- wurtzite GaN (P63mc, #186), W-on-Ga substitution (WGa), charge state +1, S = 1, approximately C_3v symmetry: PBEsol on HSE06 geometries total net spin on gallium atoms 0.23 electrons, total net spin on nitrogen atoms 0.43 electrons, total net spin on tungsten atoms 1.33 electrons
- cubic GaP, O-on-P substitution complexed with a Mg-on-Ga substitution (OP–MgGa), net charge -1, electron spin 1/2, roughly Cs local symmetry: HSE total net spin on gallium atoms 0.57 electrons, total net spin on magnesium atoms 0.04 electrons, total net spin on oxygen atoms 0.09 electrons, total net spin on phosphorus atoms 0.29 electrons